Calculated properties

| crystal | symmetry | case | method | remark | result |
|---|---|---|---|---|---|
| Ir | Fm-3m | adsorbed atomic Cl on the (111) surface, unreconstructed, with the B step (close-packed, with a triangular microfacet), on the vicinal (332) surface with terraces 12.5 Å wide, one Cl per 8.1 Å of step, with Cl in the terrace's middle, in an fcc hollow, bonded to 3 Ir of the terrace | PBEsol | converged only to about 0.04 eV | work-function shift Δφ with respect to the clean surface -0.23 eV |
| Ti on Si's site near the interface of SiO2 on Si3N4 | - | 1.1 Å into the amorphous SiO2 from interface 2, at a site bonded to 1 N + 3 O, Fermi level at the VBM of amorphous Si3N4, against hcp Ti and Si | r2SCAN | one site in one model; not checked against measurements | E$_{form}$(q = 0) -0.69 eV; E$_{form}$(q = -1) 1.73 eV |